Calculated properties

CuP4O11 (copper ultraphosphate) (P-1); r2SCAN+U; formation energy per atom: -2.1 eV atom⁻¹
NaCaPuBr6 (P-31c); r2SCAN+rVV10; formation energy per atom: -2.0 eV atom⁻¹
CaY2Ni4Ga2 (C2/m); r²SCAN; formation energy per atom: -0.5 eV atom⁻¹
GdCo2Si2 (I4/mmm); r²SCAN; formation energy per atom: -0.7 eV atom⁻¹
BSeF (P2_1/m); r2SCAN+rVV10; formation energy per atom: -1.4 eV atom⁻¹
Sc5Ir2In4 (Pbam); r²SCAN; formation energy per atom: -0.8 eV atom⁻¹
skutterudite PrOs4As12; r²SCAN; formation energy per atom: -0.4 eV atom⁻¹
Ca4Pd2AgAu (R-3m); r²SCAN; formation energy per atom: -0.6 eV atom⁻¹
RbCdGaF6 (Imma); r²SCAN; formation energy per atom: -2.8 eV atom⁻¹
KCeMnWO6 (R3m); r2SCAN+U; formation energy per atom: -2.6 eV atom⁻¹
Tm5Sb3 (Pnma); r2SCAN+rVV10; formation energy per atom: -1.0 eV atom⁻¹
Na3Ce3InS8 (R-3m); r2SCAN+rVV10; formation energy per atom: -1.8 eV atom⁻¹
Na2Bi(AsO4)(CO3) (P21/m); r²SCAN; formation energy per atom: -1.7 eV atom⁻¹
CrAg7 (Fm-3m); r²SCAN; formation energy per atom: 0.1 eV atom⁻¹
Mg2Ir2B (Immm); r²SCAN; formation energy per atom: -0.6 eV atom⁻¹
BaSrGa2Si2 (P-3m1); r²SCAN; formation energy per atom: -0.6 eV atom⁻¹